Computed values

With transition-state theory with Eckart tunneling on r2SCAN-D4//ωB97X-D3(BJ), we obtain for the gas-phase protolysis Cu(acac)2 + HI → Cu(acac)I + Hacac (Hacac: acetylacetone (enol), acac: acetylacetonate) (remark: the same calculation in ωB97M-V missed its lab check on rates; overstated, as the saddle lies below the reactants) a common logarithm of the high-pressure limiting rate coefficient in cm³ molecule⁻¹ s⁻¹ at 100 °C of -12.8, a common logarithm of the high-pressure limiting rate coefficient in cm³ molecule⁻¹ s⁻¹ at 200 °C of -13.0, a common logarithm of the high-pressure limiting rate coefficient in cm³ molecule⁻¹ s⁻¹ at 300 °C of -13.1 and a common logarithm of the high-pressure limiting rate coefficient in cm³ molecule⁻¹ s⁻¹ at 400 °C of -13.2.

With transition-state theory on optB88-vdW//r2SCAN+rVV10, we obtain for the reaction O-H* + Hf(OiPr)4 → O-Hf(OiPr)3* + iPrOH (Hf(OiPr)4 = tetraisopropoxohafnium) on amorphous WO₃ surface bearing 4.1 OH groups per square nanometer, a model of the native oxide on W metal (cell footprint 1.46 nm², gas pressure set to 10 Pa) (remark: r2SCAN+rVV10 missed its lab check on sticking probabilities; an upper limit; no saddle was found; one patch of a glass that a learned potential made) a log10 of the fraction of impinging molecules that react at 250 °C of 0.0.

Calculations on an O atom (bonded to 3 In and 1 Zn; 3.06 Å from the defect) at interstitial H (charge +1; as a hydroxyl; nearest metals Zn at 2.3 Å, Zn at 2.5 Å, In at 2.6 Å, Zn at 2.9 Å and In at 2.9 Å) in non-crystalline In-Zn oxide of metal composition In:Zn = 1:1 with DFT-r2SCAN (remark: not checked against measurements; a learned potential made the glass; without the cell's charged background, about 0.2 eV higher per unit of positive charge; with the core hole its sign may differ) yield an initial-state O 1s binding energy relative to the average for oxygen in the defect-free film of 0.03 eV and an O 1s binding energy shift without final-state effects, relative to the same atom in the absence of the defect of 0.09 eV.

With ωB97M-V//ωB97X-D3(BJ), we obtain for gaseous AlH(iPr)⁻ (anion of: hydrido(isopropyl)aluminium) a multiplicity of the electronic ground state of 1.

Calculations on the second intermediate minimum on the reaction profile for Si–N scission by HF₂⁻ in the water-solvated silicon nitride model cluster Si(NHSiH₃)₂(NH₂)-NHSiH₃ (3 further explicit waters, etchant at 1 mol/L, associative path; at this point: adduct) with ωB97M-V/SMD//B3LYP-D4 yield a WBI of the Si–N bond to the leaving group of 0.55, an IAO partial charge of the central Si of 1.76 e, a q_IAO(leaving N) of -0.99 e and a Wiberg bond index of the newly formed Si–F bond of 0.44.

With DFT-PBEsol, we obtain for CrB-type MoB (remark: not checked against measurements) an e-ph coupling constant of 0.559, a λ_tr along the a axis of 0.587, a λ_tr along the b axis of 0.551, a c-axis transport electron–phonon coupling constant of 0.605 and a logarithmically averaged phonon energy ħω_log of 30.0 meV.

With DFT-r2SCAN, we obtain for Ti at the Σ19 (116)[1-10] symmetric tilt grain boundary in bcc Mo (substituting for Mo, 3.27 solute atoms per nm²) a nearest-neighbor Ti-Mo distance (shortest) of 2.61 Å, a Bader charge on the titanium solute of 1.26 e and a GB expansion along the plane normal, referenced to the clean GB of -0.03 Å.

Calculations on interstitial H in rhombohedral LaAlO3 (R-3c) (charge +1, C1 symmetry, local vibrational mode: the 2nd highest of 3, a bend or wag of H across its bond to O) with DFT-r2SCAN yield a mode kinetic energy fraction on the defect H of 0.98 and an inclination to the c axis of the motion of the hydrogen atom in the defect of 56 deg.